First-principles data

[r2SCAN] ZnBeSe2 [P3m1], at 600 K: third-order force as a percentage of the second-order force for classical thermal displacements = 26, four-phonon percentage of the total scattering rate of heat-carrying phonons = 18, percentage contribution of tunneling to thermal conductivity = 1